r2SCAN+rVV10 predicts that a loss peak (mostly the antisymmetric C-H stretch of CH3 bonded to Si) in the infrared difference spectrum (after less before, reacting groups only, field normal to the surface, 20 cm-1 line width) of the step O-SiMe3* + SiH(NMe2)3 → O-SiH(NMe2)2* + SiMe3(NMe2) (earlier: SiMe3(NMe2) binds at O-H and loses NMe2 as HNMe2) on Q³ α-cristobalite SiO2(101) surface (4.9 SiOH nm⁻²) (1.6 nm² cell) (remark: such values missed their lab check in r2SCAN+rVV10; the product may have lower forms) has a harmonic vibrational wavenumber ν̃ of 3099 cm⁻¹.
r2SCAN+rVV10 gives the band of the rock of CH3 bonded to N (the 2nd highest in wavenumber of 4 such; one mode per cell) at the reacting site before the step NMe2* → MeN=CH2* + H* (earlier: NMe2 is adsorbed alone) on Mo(110) (clean) (1.1 nm² cell) (remark: such values missed their lab check in r2SCAN+rVV10) a harmonic vibrational wavenumber ν̃ of 1122 cm⁻¹ and a harmonic frequency of the deuterated isotopologue (D replacing H) of 913 cm⁻¹.
DFT (PBEsol) gives the band of the antisymmetric deformation of CH3 bonded to Si (2 modes per cell) at the reacting site after the step SiH3CH3(g) → SiH3* + CH3* (at the two atoms of one dimer (bare Si and bare Si)) on Si(001)-2×1 with adsorbed H on all spectator sites (2.4 nm² cell) (remark: the product may have lower forms) an intensity-weighted mean harmonic frequency of 1372 cm⁻¹.